Calculated properties

formula & space group & theory & result \\
\hline
monoclinic Al(OH)₂Cl·2H₂O & C2/c, monoclinic & r2SCAN+rVV10 & hole mass (at 16° from the normal to the ab plane) 13 m_e; hole mass (along b) 13 m_e; hole mass (at 16° from a) 40 m_e \\
rhombohedral TlNaCl₂ & R3̄m, rhombohedral & r2SCAN+rVV10 & hole mass (in the ab plane) 2.3 m_e; hole mass (along c) 0.44 m_e \\
V4O3F9 & C2 & r2SCAN+U & hole mass (at 20° from the normal to the ab plane) 27 m_e; hole mass (along b) 30 m_e \\
trigonal WTlRbCl₆ & P3̄1c, trigonal & r2SCAN+U+rVV10 & hole mass (in the ab plane) 2.9 m_e; hole mass (along c) 5.8 m_e \\